First-principles data

trigonal Ti-Nb-Mo compound TiNbMo(0001) (space group P3m1) was studied in DFT-r2SCAN, where its surface energy γ equals 2.43 J m-2. Within RPBE, the (11-21) surface plane of hexagonal HfCo3B2 (hafnium cobalt boride) (space group P6/mmm) (remark: on (11−21), next to Co and Hf, at a higher saddle than the lowest, with the bond at 1.23 Å) is found to have a RPBE energy of the N2 dissociation transition state relative to the gas-phase molecule and clean surface of 0.39 eV. The (0 1 0) surface plane of monoclinic AlTaO4 (aluminum tantalum oxide) (space group C2/m) was studied in DFT-r2SCAN, where its surface energy γ equals 1.14 J m-2. Within DFT-r2SCAN, tetragonal Nb-Zn-Al compound Nb10ZnAl4(1 1 0) (space group P42/mnm) is found to have a surface energy γ of 2.30 J m-2. orthorhombic HfSnO4 (hafnium tin oxide) (space group Pmmm) was studied in DFT-r2SCAN, where its volumetric mass density equals 8.10 g/cm^3, its energy above the convex hull of competing phases equals 23 meV per atom and its E_coh equals 6.31 eV per atom. Hg2Cd3ZnF12 (space group Pmm2) was studied in r2SCAN+rVV10, where its formation energy from the elements equals -2.22 eV per atom. The (0 0 1) surface plane of tetragonal MgNi2O4 (magnesium nickel oxide) (space group I41/amd) was studied in DFT-r2SCAN, where its VBM depth below vacuum equals 5.41 eV. Within DFT-r2SCAN, the (2 1 1) surface plane of orthorhombic YPd2Si (yttrium palladium silicide) (space group Pnma) is found to have an electron work function of 3.97 eV.